{"compound": "BeGaAsTe", "space_group": "R3m", "method": "r2SCAN meta-GGA", "bulk modulus K [GPa]": 65}
{"compound": "titanium(III) oxide (Ti₂O₃)", "space_group": "Pbca", "method": "r2SCAN+U", "bulk modulus K [GPa]": 202, "measured": "Ti2O3 (α-Al2O3 type, R-3c): bulk modulus 207.63 GPa (296 K, adiabatic, Hill average of single-crystal constants, ultrasonic pulse)"}
{"compound": "Er₂HfSeS₄", "space_group": "Pnma", "method": "r2SCAN meta-GGA", "bulk modulus K [GPa]": 94}
{"compound": "LiFe2Rh3O8", "space_group": "R-3m", "method": "r2SCAN+U", "bulk modulus K [GPa]": 187}
{"compound": "Fe₂Ga", "space_group": "P6₂22", "method": "r2SCAN meta-GGA", "bulk modulus K [GPa]": 160}
{"compound": "CaPr₃Zn₂", "space_group": "P4/mmm", "method": "r2SCAN meta-GGA", "bulk modulus K [GPa]": 36}
{"compound": "Cu₂Ta₄O₁₁", "space_group": "C222₁", "method": "r2SCAN+U", "bulk modulus K [GPa]": 181}
{"compound": "Cu₃MoO₆", "space_group": "Pa-3", "method": "r2SCAN meta-GGA", "bulk modulus K [GPa]": 128}